Simulation summary

At the vdW-DF-cx level, InCu2 (P-3m1) (on the lattice of AgCu2) shows an electronic DOS in a window of about ±0.2 eV centered on the Fermi energy of 0.291 states/eV per atom.
According to r2SCAN, CsCl-type LiPd (#221) has an electronic DOS in a window of about ±0.2 eV centered on the Fermi energy of 0.287 states/eV per atom and a Fermi velocity averaged over the Fermi surface of 8.435 10⁵ m/s.